DFT results

We ran HSE06 on the point defect Re<sub>i</sub> in Si (charge -1, spin 1, about Td symmetry, nucleus: Si with 4 Si at 2.35 to 2.38 Å and 1 Re at 2.71 Å, 2.71 Å from the atom with the most spin, mean of 6 alike) (remark: sensitive to the k-mesh; rough, as it's sensitive to the k-mesh; the isotropic part lacks core polarization) and found that its ²⁹Si HFC A<sub>xx</sub> (principal value of smallest magnitude) is 11.8 MHz, its ²⁹Si hyperfine parameter A<sub>2</sub> (principal values ordered by magnitude) is 13.1 MHz and its ²⁹Si HF tensor principal value A<sub>ii</sub> (largest in magnitude) is 14.0 MHz.